Computed values

Q: What does GAM give for cubic Ba2O6PSb (Fm-3m)?
A: The hole mass (harmonic mean over directions) is 0.992 m_e, the shear modulus (Hill average) is 57.41 GPa, the Young's modulus (Hill average) is 150.1 GPa, the Poisson's ratio (Hill average) is 0.307 and the longitudinal speed of sound in a polycrystal is 5.695 km/s.

Q: What does r²SCAN+rVV10 give for Ca3Fe2PbO9 (P-3m1)?
A: The formation energy is -2.1 eV per atom.

Task: estimate the PBE0-1/3 result for Y2ScInN4 (Pmm2) (-2.4% uniaxial strain along [001]).
Answer: calculated smallest direct gap 3.165 eV

Task: estimate the DFT-r2SCAN result for Zr2VFe3 (R-3m) (at 16 GPa) (remark: doubtful).
Answer: change in volume -10.10 %

Task: estimate the PET-MAD-S 1.6 (machine-learned potential) result for HfSi2C3 (Pmm2).
Answer: shear modulus (Hill average) 92.39 GPa, Young's modulus (Hill average) 238.3 GPa, Poisson's ratio (Hill average) 0.290, longitudinal speed of sound in a polycrystal 7.064 km/s, transverse speed of sound in a polycrystal 3.844 km/s and elastic Debye temperature 557.9 K

Task: estimate the DFT-PBEsol result for AgTlSnCl5F (P1).
Answer: transverse speed of sound in a polycrystal 1.018 km/s and elastic Debye temperature 113.3 K

Q: What does DFT-r2SCAN give for tetragonal NiTa (P4/nmm)?
A: The resistivity times mean free path, ρλ (in the basal plane) is 9.308 10⁻¹⁶ Ω m² and the resistivity times mean free path, ρλ (along c) is 14.83 10⁻¹⁶ Ω m².

Q: What does vdW-DF-cx give for tetragonal Mg2Pt3Sc (P4/mmm)?
A: The volume is 16 Å³ per atom.

Task: estimate the DFT-PBEsol result for orthorhombic CaFe2Ge4Ir2Sr (C222) (remark: doubtful: it relaxed to a cell whose proportions differ from the given one's by over 8%).
Answer: net magnetic moment 0.2 μB per atom

Task: estimate the DFT (LDA) result for trigonal AlAsGaN (P3m1) (pressurized to 9 GPa).
Answer: density of states within about 0.2 eV of the Fermi level 0.134 states/eV per atom

Q: What does MACE-MPA-0 (machine-learned potential) give for cubic In2PdPt (Fm-3m)?
A: The formation energy is -0.5 eV per atom.

Task: estimate the DFT (LDA) result for tetragonal MgSeO4 (magnesium selenate) (I-4).
Answer: volume 18 Å³ per atom

Task: estimate the PET-MAD-S 1.6 (machine-learned potential) result for La4SnP (P4/mmm).
Answer: formation energy -0.8 eV per atom

Q: What does DFT-PBEsol give for tetragonal AgKO4S (I-4) (remark: doubtful: two programs disagree under PBEsol)?
A: The hole mass (harmonic mean over directions) is 7.295 m_e.

Q: What does DFT-HSE06 give for tetragonal AgAuSc (I4mm) (uniaxial strain ε = +1% along [110])?
A: The density of states within about 0.2 eV of the Fermi level is 0.284 states/eV per atom, the mean Fermi velocity is 6.788 10⁵ m/s, the energy relative to the unstrained cell is 1.129 meV/atom and the uniaxial stress, positive in tension is 1.888 GPa.

Q: What does PET-OMAD-S (machine-learned potential) give for tetragonal CGe13 (I-4m2) (+2% (001) biaxial strain)?
A: The lowest optical phonon at the zone centre (negative if imaginary) is 47.24 cm⁻¹.